First-principles data

| Crystal | System | Method | Remark | Energetically favored charge state [e] |
|---|---|---|---|---|
| Sn interstitial in a-Si₂N₂O | EF at midgap | PBEsol on r2SCAN geometries | not checked against measurements; a learned potential made the glass; no lower charge was tried; the guest binds to a flaw of the glass in some cells | 0.00 |